DFT results

When ZrHfGe4 [#38] is calculated with r²SCAN, the total magnetic moment per atom is 0.00 μ_B/atom.
When CoFeAs4 [#10] is calculated with r²SCAN, the crystallographic density D_x is 7.49 g cm⁻³, the energy above the lowest-energy combination of other phases is 18 meV per atom, the cohesive energy (E_coh) is 3.69 eV/atom and the density of states at the Fermi level is 0.12 per eV per atom.
When BaCo2O4 [Ama2] is calculated with r2SCAN+U, the crystallographic density D_x is 4.85 g cm⁻³.
We ran HSE06 on AcFrSeBr2 [#62] and found that its theoretical minimum direct band gap is 3.68 eV.
We ran PBE on SrSiF6 [#148] and found that its theoretical minimum direct band gap is 7.16 eV.
We ran PBE on Mg6Y2S9 [#162] and found that its total magnetic moment per atom is 0.00 μ_B/atom.
When AuMgLi [#62] is calculated with r²SCAN, the crystallographic density D_x is 7.40 g cm⁻³, the energy above the lowest-energy combination of other phases is 42 meV per atom, the cohesive energy (E_coh) is 2.70 eV/atom and the density of states at the Fermi level is 0.31 per eV per atom.
When V2O3 [C2/c] is calculated with r²SCAN, the total magnetic moment per atom is 0.00 μ_B/atom.